Computed values

crystal	space group	system	theory	remark	result
Na4ZnGa12P10	I-43m, cubic	-	r2SCAN	-	average volume per atom 20.0 Å^3/atom
Fe3Pd2	I4/mmm	-	r2SCAN	-	net magnetization 1.98 μB/atom
Gd2MnIrB4(10-1) surface	P2_1/m, monoclinic	-	r²SCAN+rVV10	-	electron work function 2.84 eV
Y6BeI12	R-3, rhombohedral	-	r2SCAN	-	energy relative to the most stable decomposition products 22 meV/atom
chalcopyrite zinc silicon nitride(110) surface	-	-	r2SCAN	-	IP 6.08 eV
ordered Hg0.25Cd0.75(211) surface	Pm-3m, cubic	-	r2SCAN	-	surface energy per unit area 0.39 J/m²
RbBaSb	Pnma, orthorhombic	-	r2SCAN	-	aa component of the lattice thermal conductivity tensor at 300 K (BTE with r2SCAN force constants) 0.56 W/m-K; lattice thermal cond. κ_latt ∥ b (T = 300 K, r2SCAN, Boltzmann eq.) 0.59 W/m-K; lattice thermal conductivity along [001] at 300 K obtained by solving the BTE with r2SCAN force constants 0.59 W/m-K; thermal-conductivity-weighted median phonon mean free path at 300 K from r2SCAN BTE calculations 3.8 nm; isotopically pure average lattice thermal conductivity at 300 K (r2SCAN, BTE) 0.58 W/m-K; τ_4ph⁻¹/τ_tot⁻¹ for heat-carrying modes (r2SCAN-BTE, T = 300 K) 16.0 %
CaAl4As4	P-3m1, trigonal	-	r²SCAN, quasi-harmonic to first order	-	α_V/3 at 300 K (r2SCAN) 7.2 ppm/°C; mean linear CTE (300–1000 K, r2SCAN) 8.0 ppm/°C; r2SCAN-calculated mean Grüneisen constant at 300 K 0.90; r2SCAN thermal pressure coefficient at 300 K 1.44 MPa/K
Ba2CuO3	C2/m, monoclinic	-	r²SCAN+U with independent particles and r²SCAN+U's gap, where absorption reaches 1 per μm	by direct transitions alone, 0.07 eV above the indirect gap	absorption onset (α = 1 μm⁻¹) 0.76 eV
HfTa2Nb5	P4/mmm	-	r2SCAN	-	logarithmic average phonon frequency ω_log in r2SCAN 11.1 meV; λ_L (clean limit, r2SCAN) 44 nm; intrinsic coherence length ξ_0 from r²SCAN 13 nm; relative width of the superconducting gap distribution on the Fermi surface (r2SCAN functional) 17 %; λ_ep⟨(ħω)²⟩ with the r²SCAN functional 316 meV²; depairing critical current density in the clean limit 423 MA/cm²
BeP2	I41/a	-	HSE06	-	ΔH_f -0.41 eV atom⁻¹
Cs2WO2F4	Cm, monoclinic	-	r2SCAN	-	K_0 25 GPa
Mg2SbN(010) surface	Cmcm, orthorhombic	-	r2SCAN	-	surface energy per unit area 0.28 J/m²
YIrCu	Imma, orthorhombic	gap: HSE06	Meep, on r²SCAN	-	best focus (BF) difference between two pitches on the photomask 9.6 nm; photomask dense-line image contrast 94.2 %
VTcN4H4	Pm	(001) surface	r²SCAN+rVV10	-	surface energy per unit area 0.23 J/m²
wurtzite beryllium selenide	P6_3mc, hexagonal	-	r2SCAN	-	net magnetization 0.00 μB/atom